single Nb atom adsorbed on Nb(100); r2SCAN+rVV10; distance to the nearest Nb atom (at the easiest hop's saddle): 2.52 Å; height above the clean surface's outermost atom (at the easiest hop's saddle): 1.33 Å; Bader charge (at the easiest hop's saddle): -0.32 e; magnitude of its Hirshfeld spin moment (at the easiest hop's saddle): 0.00 μB